First-principles data

crystal  space group  theory  result
monoclinic Na5Mn4AlO10  C2/m, monoclinic  r²SCAN+U+rVV10  magnetization M 0.0 μB per atom
TlLaO2  R-3m  r²SCAN+rVV10  calculated Eg 2.0 eV
monoclinic FeRhSb4  P2/m, monoclinic  DFT (r2SCAN)  largest site-resolved magnetic moment 2.08 μB; volume magnetization μ0M 0.00 T; spin polarization ratio at the Fermi energy (absolute value) 0.0 %; energy change from FM to the most stable non-FM ordering -25 meV per magnetic atom
LuBN2  I-42d  r²SCAN+rVV10  calculated Eg 2.0 eV